DFT results

LDA gives tetragonal CsPb2Cl5 (cell parameters taken from CsPb2Br5) a harmonic average of the effective mass of holes over crystal directions of 2.288 m_e.